Computed values

With hybrid DFT (HSE06), we obtain for Ag2WSe4 [I-42m] a calculated smallest valence-to-conduction band separation at the same k-point of 1.95 eV.

Calculations on HfO₄Ra₂ [I4/mmm] with hybrid DFT (HSE06) yield a calculated smallest valence-to-conduction band separation at the same k-point of 4.98 eV, a ρ of 9.38 g/cc and an energy relative to competing phases of -15 meV per atom.

Calculations on rocksalt AgCl with DFT (r2SCAN) yield a calculated smallest valence-to-conduction band separation at the same k-point of 3.57 eV. As measured, it has a smallest direct gap of 5.15 eV.

Calculations on Ca2ZnWN4 [I-4] with hybrid DFT (HSE06) yield a calculated smallest valence-to-conduction band separation at the same k-point of 4.24 eV.

With rev-vdW-DF2, we obtain for F₆HN [I-4m2] a calculated smallest valence-to-conduction band separation at the same k-point of 2.27 eV.

With hybrid DFT (HSE06), we obtain for CuNbS₂ [Pnma] a calculated smallest valence-to-conduction band separation at the same k-point of 1.27 eV.

Calculations on WTeO5 [P21] with hybrid DFT (HSE06) yield a calculated smallest valence-to-conduction band separation at the same k-point of 3.60 eV.

With hybrid DFT (HSE06), we obtain for Na2Al2Si3O10·2H2O [Fdd2] a calculated smallest valence-to-conduction band separation at the same k-point of 6.41 eV.

Calculations on C₂CdN₂Se₂ [C2/m] with hybrid DFT (HSE06) yield a calculated smallest valence-to-conduction band separation at the same k-point of 3.89 eV.

With hybrid DFT (HSE06), we obtain for CuI₃NaRb [Cmcm] a calculated smallest valence-to-conduction band separation at the same k-point of 3.83 eV.

Calculations on InLuPbS₄ [Pnma] with hybrid DFT (HSE06) yield a calculated smallest valence-to-conduction band separation at the same k-point of 2.76 eV and a ρ of 6.44 g/cc.

With hybrid DFT (HSE06), we obtain for BaGa₁₂O₁₉ [P6₃mc] a calculated smallest valence-to-conduction band separation at the same k-point of 4.11 eV.